Computed values

crystal, symmetry, functional, enthalpy of formation [eV per atom]
Ta₄FeRu₂, "I4/mmm, No. 139", DFT-r2SCAN, -0.1
Na6BiNb5F36, P1, optB86b-vdW, -3.0
In₂ThN₂, "P3m1, No. 156", DFT-r2SCAN, -0.7
NaTh₂Ga₂Ge₂N₂, "R-3m, No. 166", r2SCAN+rVV10, -1.0
BeSi₂As₂, "I-4m2, No. 119", DFT-r2SCAN, -0.2
Nb4AlC2, P63/mmc, DFT-r2SCAN, -0.6
Ta8Ni3Al13, R-3m, DFT-r2SCAN, -0.5
Sr₈AgIn₁₄SbSe₁₆S₁₆, "Pm, No. 6", HSEsol, -1.1